Simulation summary

According to DD-r2SCAN, sulfur replacing oxygen (S(O)) in monoclinic hafnium oxide in P21/c (oxygen site having 3 hafnium neighbours, mean distance 2.08 Å, excess of spin-up over spin-down worth 1 μB at charge +1 and 0 μB at charge 0) (remark: it has rearranged away from the named sites; one charge is never the lowest (negative U); the host also self-traps holes; such values missed their lab check) has a vertical photoluminescence energy for hole capture at charge 0 of 0.87 eV and a vertical photoionization energy for hole emission from charge state +1 of 3.45 eV.